PBEsol (partly with r²SCAN force constants) + T-matrix and Boltzmann transport run on cubic diamond (C), gold at a substitutional site, RTA at 300 K, 1×10^20 uncharged defects per cm³, each with 3 unpaired electrons (remark: the same calculation in r2SCAN missed its lab check; leaves out scattering by the defect's spin or reorientation; from a small supercell, whose images affect the defect strongly) finished: frequency up to which the spectral thermal conductivity integrates to 50% of κ_lat = 13 THz, MFP below which phonons contribute 50% of the lattice thermal conductivity = 140 nm
ωB97M-V//ωB97X-D3(BJ) run on gaseous MePO3H2, name: methylphosphonic acid finished: O 2p component of the MO emptied upon vertical ionization = 82 %, C 2p component of the MO emptied upon vertical ionization = 10 %, root-mean-square radius of the orbital emptied on vertical ionisation = 1.4 angstrom